DFT results

formula	space group	system	method	result	measured
spinel MgIn<sub>2</sub>S<sub>4</sub>	-	(211) surface	r2SCAN+rVV10	γ<sub>surf</sub> 0.76 J m⁻²	-
ordered Mg<sub>0.75</sub>Zn<sub>0.25</sub>Se	No. 31	-	r2SCANh, of the electrons alone, at long wavelengths	optical birefringence 0.021; refractive index 2.129	-
Ti2Tc3	I4/mmm	-	r²SCAN	mass per unit volume 8.78 g/cm³; E<sub>hull</sub> (compound itself excluded from the hull) -23 meV/atom; atomisation energy per atom 6.13 eV per atom; density of states at the Fermi energy 0.41 per eV per atom	-
ScCrAsO<sub>6</sub>	No. 9	-	r2SCAN+U	bulk modulus B 190 GPa	-
Ga<sub>2</sub>SnTe	No. 122	-	r²SCAN	bulk modulus B 44 GPa	-
liebenbergite (Ni<sub>2</sub>SiO<sub>4</sub>)	-	-	r2SCAN+U	G-modulus 81 GPa; Young's modulus E 208 GPa	shear modulus = 80 GPa (olivine, single crystal, 298 K, isotropic average)
O5 Pa1 Ta1	Pbcm, no. 57	-	HSE	computed min. direct gap 4.18 eV; computed band gap with SOC 4.15 eV	-
AlBN<sub>2</sub>	No. 26	temperature: 300, mass of: B, mass: 40.0	Boltzmann equation in the hybrid HSE06, with B's mass set to 40	coherence fraction κ<sub>C</sub>/κ<sub>L</sub> at 300 K (HSE06 phonon BTE, one element's mass changed) 0.54 %; 4ph share of the total scattering rate of heat-carrying phonons at 300 K (HSE06 phonon BTE, mass substitution on one element) 2.0 %; κ<sub>L</sub>-weighted median phonon MFP at 300 K (HSE06 BTE, one element's atomic mass modified) 167.7 nm; κ<sub>lat</sub>(300 K) along the a axis from the BTE with HSE06 force constants and mass substitution on one element 40.07 W/(m·K); κ<sub>L</sub> along b at 300 K (BTE, HSE06, one element's mass modified) 52.85 W/(m·K); κ<sub>ph</sub> parallel to c at 300 K from the Peierls–Boltzmann equation at the HSE06 level, with one element assigned a different mass 54.53 W/(m·K)	-
Li<sub>3</sub>Ni<sub>5</sub>O<sub>10</sub>	No. 1	-	Boltzmann equation in the hybrid HSE06	fractional contribution of the wave-like channel to κ<sub>ph</sub> at T = 300 K (BTE, HSE06 force constants) 7.89 %; phonon ⟨Γ/ω⟩ at 300 K (HSE06, BTE) 2.14 %	-
InGaS3	P61	-	DD-r2SCANH with spin-orbit coupling	DD-r²SCANH E<sub>g</sub>(min. direct) − E<sub>g</sub>(fundamental) 0.02 eV	-
Bi<sub>4</sub>InSe<sub>7</sub>	No. 166	gap: own, wavelength: 193, period: 100, width: 30, height: 150	Meep, on r2SCAN+rVV10	wire-grid polarizer extinction ratio at 193 nm 6.7 dB; WGP transmission T (λ = 193 nm) 20 %	-
low-BaSi<sub>2</sub>O<sub>5</sub>	-	-	a photodiode's simulation (drift-diffusion, with HSE06's gap and AMSET on r2SCAN's bands)	efficiency-bandwidth product 0.00 GHz; quantum efficiency at a wavelength of 193 nm 0.00 %	-